Crystal & Symmetry & Case & Method & Surface energy [J/m²] \\
\hline
Zr4Ni2In5 & P2/m & (20-1) surface, no spin & DFT (r2SCAN) & 1.3 \\